DFT results

orthorhombic BaPb (Cmcm, orthorhombic)
functional: PBEsol with the coupling to phonons, with spin-orbit coupling
Sommerfeld coefficient γ, with spin-orbit coupling: 2.21 mJ/(mol K²)

LiPb3 (Pm-3m)
functional: PBEsol with the coupling to phonons, with spin-orbit coupling
Sommerfeld coefficient γ, with spin-orbit coupling: 11.71 mJ/(mol K²)